DFT results

According to r2SCAN, Li₃Pt₂Bi₂ intermetallic [I4̄2d] has a volume of 19 Å³ per atom.

At the rev-vdW-DF2 level, thorium tin telluride (ThSnTe₄) [Cmc2₁] shows a volume of 35 Å³ per atom.

According to r2SCAN+rVV10, SbAs₃S₆ [P1̄] has a volume of 24 Å³ per atom.

According to r2SCAN, Sr2IrB [Cmce] has a volume of 28 Å³ per atom.